Computed values

r2SCAN run on KW5ReAsTe7 [P1] finished: bulk modulus = 43 GPa